Computed values

Task: estimate the hybrid DFT (HSE06) result for a near-interface Si dangling bond with three Si back-bonds at SiO2/Si(001) in model 3 (depth in Si = 0.9 Å, relative to interface 2) (remark: one site in one model; one charge is only metastable; this method failed its lab check).
Answer: transition level above valence band of Si (+1/0) -0.12 eV, transition level below conduction band of Si (+1/0) 1.25 eV, transition level above valence band of amorphous SiO2 (+1/0) 4.03 eV and transition level below conduction band of amorphous SiO2 (+1/0) 3.45 eV

Q: What does hybrid DFT (HSE06) give for an O vacancy near the interface of HfO2/SiO2 on Si(001) (Si(001)/a-SiO2 interface 1, upper Si face, 2.2 Å inside the SiO2, site with 2 nearest-neighbor Si) (remark: one site in one model; one charge is only metastable; not converged with the cell's size; this method missed its lab check)?
A: The transition level above valence band of Si (+1/0) is -0.96 eV, the transition level below conduction band of Si (+1/0) is 2.09 eV, the transition level above valence band of amorphous SiO2 (+1/0) is 2.83 eV, the transition level below conduction band of amorphous SiO2 (+1/0) is 4.64 eV, the transition level above valence band of amorphous HfO2 (+1/0) is 2.23 eV and the transition level below conduction band of amorphous HfO2 (+1/0) is 3.32 eV.

Task: estimate the hybrid DFT (HSE06) result for an N vacancy near the interface of Si3N4 on Si(111) (2.2 Å into the amorphous Si3N4 from interface 2, at a site bonded to 3 Si) (remark: one site in one model; a metastable level; this method missed its lab check).
Answer: transition level above valence band of Si (+1/0) 0.98 eV, transition level below conduction band of Si (+1/0) 0.14 eV, transition level above valence band of amorphous Si3N4 (+1/0) 2.31 eV and transition level below conduction band of amorphous Si3N4 (+1/0) 2.14 eV

Task: estimate the HISS result for H interstitial near the Si4O5N2–Si(001) interface (Δz = 1.3 Å into Si from interface 1, 1 Si bonded in the +1 state, 1 Si in the -1 state) (remark: one site in one model; one charge is only metastable; includes a wider rearrangement of the stack; a lower state of another sort isn't counted; its depth differs with its charge; the same calculation in HSE06 missed its lab check).
Answer: transition level above valence band of Si (+1/0) 1.57 eV

Task: estimate the TASK result for interstitial H near the interface of HfO2 on Si(001) (3.7 Å into the Si from interface 1, the upper (001) face of Si against HfO2, bonded to 2 Si at charge +1, bonded to 1 Si at charge -1) (remark: one site in one model; its depth differs with its charge; the same calculation in HSE06 missed its lab check).
Answer: transition level above valence band of Si (+1/-1) 0.68 eV